Simulation summary

Crystal, Symmetry, Theory, Result
Al6Ni2CoRu, #156, r²SCAN, formation energy per atom -0.52 eV atom⁻¹
MgCa4Te5, #166, HSE, theoretical band-gap energy 2.33 eV